Formula & Case & Theory & Remark & Result \\
\hline
tin in place of an tantalum atom in amorphous Ta$_{50}$N$_{32}$O$_{18}$ & averaged over the different sites & RPBE on r²SCAN geometries & not checked against measurements; a learned potential made the glass; some hops differ from the host atom's; sites were chosen for an easy hop of the host's atom & energy gained on bringing a Ta vacancy from far away to a neighbouring site 0.17 eV \\
titanium in place of an tantalum atom in amorphous Ta$_{40}$W$_{35}$Si$_{25}$ & averaged over the different sites & RPBE on r²SCAN geometries & not checked against measurements; a learned potential made the glass; only 2 sites gave a value; sites were chosen for an easy hop of the host's atom & energy gained on bringing a Ta vacancy from far away to a neighbouring site 0.03 eV; vacancy-mediated migration barrier into an adjacent Ta vacancy 0.60 eV; Q − Q$_{self}$ for the vacancy hop, with Ta as the self-diffusing atom (barrier difference less binding) -0.27 eV \\
tungsten in place of an tantalum atom in amorphous Ta$_{39}$Al$_{14}$N$_{47}$ & averaged over the different sites & RPBE on r²SCAN geometries & not checked against measurements; a learned potential made the glass; sites were chosen for an easy hop of the host's atom & energy gained on bringing a Ta vacancy from far away to a neighbouring site -0.09 eV; vacancy-mediated migration barrier into an adjacent Ta vacancy 1.43 eV; Q − Q$_{self}$ for the vacancy hop, with Ta as the self-diffusing atom (barrier difference less binding) 0.08 eV \\